Computed values

1. wet-etch step in which H₃PO₄ and H₃O⁺ in water jointly break the Si-N bond of the SiCN cluster model Si(CH₃)₂(NH₂)-NHSiH₃, 3 additional explicit water molecules, 1 M preassociated etchant, associative pathway: r²SCAN-D4/SMD//B3LYP-D4 (remark: this method missed its lab check; the vibrations don't confirm a saddle; ωB97M-V's Si-N barriers are far below those from measured etch rates) Gibbs energy barrier at 25 °C (largest rise from the reactants or any minimum reached first) 25.0 kJ/mol, log10 of the Eyring rate per bond in s⁻¹ (25 °C, 1 mol/L of preassociated etchant) 8.4
2. Si-H bond cleavage in SiH(SiH₃)F-H (Si cluster model) by aqueous F⁻, explicit solvation by 3 further H2O, 1 mol dm⁻³ etchant, by an associative mechanism: ωB97M-V/SMD//B3LYP-D4 (remark: this method missed its lab check) Gibbs energy barrier at 25 °C (largest rise from the reactants or any minimum reached first) 92.0 kJ/mol, log10 of the Eyring rate per bond in s⁻¹ (25 °C, 1 mol/L of etchant) -3.3, log10 of the second-order Eyring rate constant per bond in L mol⁻¹ s⁻¹ (25 °C, dilute limit) -3.1
3. cleavage of the In–O bond by HCl in water for the InF₂(H₂O)-OIn(OH)₂(H₂O) cluster model of In₂O₃, 3 more waters included explicitly, 1 mol dm⁻³ etchant with its components already associated, metal first takes up the new ligand: r²SCAN-D4/SMD//B3LYP-D4 (remark: this method missed its lab check; the metal has fewer neighbors than in many solids, so may react far more easily than its film; the metal may hold too few waters; ωB97M-V's barriers on metals are below measured ones; forms with a further bridge, which can be much lower, were left out) Gibbs energy barrier at 25 °C (largest rise from the reactants or any minimum reached first) 34.7 kJ/mol, log10 of the Eyring rate per bond in s⁻¹ (25 °C, 1 mol/L of preassociated etchant) 6.7
4. wet-chemical oxidation of the Ge–Ge bond in the germanium model Ge(GeH₃)(OH)₂-GeH₃ with aqueous Br₂ as the oxidant, 3 additional explicit water molecules, 1 M etchant, single-step oxidation: ωB97M-V/SMD//B3LYP-D4 (remark: this method missed its lab check; ωB97M-V's barriers for Ge and SiGe are far above those from measured etch rates) Gibbs energy barrier at 25 °C (largest rise from the reactants or any minimum reached first) 84.1 kJ/mol, log10 of the Eyring rate per bond in s⁻¹ (25 °C, 1 mol/L of etchant) -1.9, log10 of the second-order Eyring rate constant per bond in L mol⁻¹ s⁻¹ (25 °C, dilute limit) -1.9